DFT results

According to DFT (r2SCAN), K2Se2O7 [C2/c] has a dω/dP of the highest-frequency phonon of 7.0 cm-1/GPa, a mode Grüneisen parameter of the highest-frequency phonon of 0.19, a lowest mode gamma of vibrations at 50 cm-1 or higher of -0.01 and a bulk modulus of elasticity of 26 GPa.